PBEsol on r2SCAN geometries predicts that Sb migration by the vacancy mechanism in Ni2Al3 (P-3m1) (on Al's site, paired with a vacancy of Al) (remark: the same calculation in r2SCAN missed its lab check; an upper bound) has a Q at fixed vacancy concentration of 0.46 eV.
B3LYP-D4/C-PCM gives the second transition state in the aqueous cleavage of the Si-N bond of Si(OH)3-NHSiH3 (a cluster model of silicon nitride) by HF (2 further explicit waters, etchant at 1 mol/L, associative path; at this point: Si-N breaks) a distance between the central Si and the leaving N of 2.366 Å and an imaginary frequency magnitude of 167 cm^-1.
DFT-PBEsol gives the band of the bend of OH bonded to Si (the higher in wavenumber of 2 such; one mode per cell) at the reacting site after the step Zn-O-H* + Hf(NMe2)4 → Zn-O-Hf(NMe2)3* + HNMe2 (earlier: ZnMe2 binds at O-H and loses Me as CH4, then H2O replaces the grafted group's Me with OH, releasing CH4) on α-cristobalite SiO2(101) with a single-silanol density of 4.9 nm⁻² (supercell cross-section 1.6 nm²) (remark: not checked against measurements; the product may have lower forms; rough, from few k-points) an IR intensity per cell summed over both in-plane directions of 38 km/mol.
PBEsol on HSE06 geometries gives the N–C complex (N_O–C_O) in monoclinic ZrO2 (No. 14) (charge 0, spin 1/2, on the O site with 4 Zr at a mean 2.21 Å and the O site with 3 Zr at a mean 2.09 Å, about C1 symmetry, nucleus: Zr with 5 O at 2.05 to 2.20 Å, 1 N at 2.11 Å and 1 C at 2.17 Å, 2.11 Å from the atom with the most spin) (remark: this charge is never the stable one; the sign means little, as η is near 1) a ⁹¹Zr quadrupole coupling constant C_Q of -27.8 MHz.
r2SCAN+rVV10 gives SOCl2 on p(2×2)-O/Ir(111), 0.25 ML O in fcc hollows (coverage 0.98 per nm², reacted: split into SOCl (on Ir and O) and Cl (on Ir), 1 S-Cl bond opened) (remark: not checked against measurements; other products may be lower) an adsorption energy of the reacted state relative to the gas-phase molecule (negative if exothermic) of -3.13 eV.
r2SCAN+rVV10 with HSE06 band edges predicts that O incorporated on the Te sublattice in rhombohedral Bi2Te3 (Wyckoff site 6c, coordinated by 3 Bi and 2 Te at an average distance of 3.36 Å, under the growth conditions most favorable for the defect, Δμ_O = -1.87 eV and Δμ_Te = 0 eV relative to the elements) (remark: the defect may not keep this charge in a larger cell; not checked against measurements) has an E_form at the VBM (q = -1) of 2.26 eV and an E_form at the VBM (q = -2) of 3.32 eV.
r2SCAN-D4//ωB97X-D3(BJ) predicts that a ligand-transfer intermediate in the gas-phase reaction TiHI3 + BH3 → TiH2I2 + BH2I (S = 0, new bonds formed and old bonds not yet broken) (remark: not checked against measurements) has a relative enthalpy at 298 K (vs. separated reactants) of -106.4 kJ/mol.
transition-state theory with Eckart tunneling on ωB97M-V//ωB97X-D3(BJ) gives the protolytic elimination of CH4 from BH(CH3)2 + H2 to form BH2CH3 in the gas phase (remark: this method missed its lab check on rates) a log10 of the high-pressure-limit rate constant (cm³ molecule⁻¹ s⁻¹) at 100 °C of -26.7, a log10 of the high-pressure-limit rate constant (cm³ molecule⁻¹ s⁻¹) at 200 °C of -23.7, a log10 of the high-pressure-limit rate constant (cm³ molecule⁻¹ s⁻¹) at 300 °C of -21.8 and a log10 of the high-pressure-limit rate constant (cm³ molecule⁻¹ s⁻¹) at 400 °C of -20.4.
r2SCAN+rVV10 predicts that the ligand transfer F* + AlCl2(CH3) → Cl* + AlFCl(CH3), which hands Cl to a top Al atom (originally bonded to 3 O and 3 F) on F-terminated α-Al2O3(0001) (15.3 F/nm²) (1.37 nm^2 surface supercell) (remark: a surface atom is also pulled from its site; the product has a lower form) has a ΔE_ZPE for the reaction, from isolated reactants to isolated products of -0.02 eV.
DFT (r2SCAN) gives a Zn atom (with a share of the trapped electrons; neighbours O at 1.97, 2.09 and 2.11 Å; nearest metal Zn at 2.42 Å; 1.53 Å from the defect) at an O vacancy with one H 4.2 Å away (charge -1; as H on metal; the missing O was bonded to 4 Zn; the metals nearest to the vacant site are Zn at 1.5 Å, Zn at 1.7 Å, In at 2.1 Å, Zn at 2.7 Å and Zn at 3.3 Å) in amorphous indium gallium zinc oxide with an atomic ratio of In:Ga:Zn = 1:1:4 (remark: such values missed their lab check; a learned potential made the glass; it may ionize in a larger cell; metals trap two of the electrons, and in HSE06 such forms are almost never as stable as charge +1) a QCC C_Q for Zn-67 of 13.2 MHz and an EFG asymmetry parameter η of 0.65.
DFT-PBEsol gives substitutional Sb on the Nb site at the 1/2⟨111⟩ screw dislocation in Nb (No. 229) (Burgers vector b = 1/2⟨111⟩, ξ = ⟨111⟩, linear defect density of 1 per 8.5 Å) a d_NN(Sb) in the bulk of 2.86 Å and a Löwdin partial charge of Sb in bulk material of -0.01 e.
optB88-vdW on rev-vdW-DF2 geometries predicts that an ordered monolayer of the thiol C12H23F3S (R-SH → RS* + H*, R = 12,12,12-trifluorododecyl, H* on a surface anion) on bare ZnO(10-10) in the wurtzite structure (3.98 × 10¹⁴ molecules/cm², 2 per cell) (remark: not checked against measurements) has an average reaction energy per adsorbate (uncoated surface and gas as reference, negative = favourable) of -3.28 eV.
rev-vdW-DF2 gives a bilayer of α-In2Se3-type In2S3 (fourfold side down) on α-In2Se3-type In2S3 (fourfold side up) midway between AcBbA BcCaB and AcBbA CaAbC stacking (compressive normal stress of 1 GPa across the layers, letters run bottom to top, capital letters denote anions) (remark: not checked against measurements; a layer's own planes slip at some shifts, so it may keep its form only by symmetry) an energy (enthalpy) relative to AcBbA BcCaB stacking of 31.05 meV per unit cell and a distance from the top atomic plane of the lower layer to the bottom atomic plane of the upper layer of 2.917 Å.
RPBE at r2SCAN's lattice predicts that a N self-interstitial in B1 N1 (No. 216) (charge 0, D2 but nearly D2d symmetry, local vibrational mode: the highest of 2, mainly a stretch of N-N) has a harmonic vibrational frequency of 1683 cm^-1.
PBEsol on r2SCAN geometries predicts that vacancy-mediated Be diffusion in N1 Ta1 (No. 189) (occupying the Ta lattice site, associated with a missing Ta atom) (remark: not checked against measurements; activation energies built on it missed their lab check) has an energy barrier for migration parallel to [001] of 4.26 eV, an upper bound on the 3D migration barrier of 4.69 eV and an energy of the highest solute–vacancy exchange transition state above the lowest-energy solute–vacancy pair of 2.05 eV.
B3LYP-D4/C-PCM predicts that the cleavage of the Mo–O bond by HF in water for the MoO2(OH)-OMoO2OH cluster model of MoO3 (with 2 extra explicit water molecules and 1 M etchant, route where the new group first attaches to the metal) (remark: this method missed its lab check; the metal has fewer neighbors than in many solids, so may react far more easily than its film; the metal may hold too few waters; ωB97M-V's barriers on metals are below measured ones; forms with a further bridge, which can be much lower, were left out) has a Gibbs free energy increase at 25 °C between the two points that define the ωB97M-V barrier of 53.7 kJ/mol.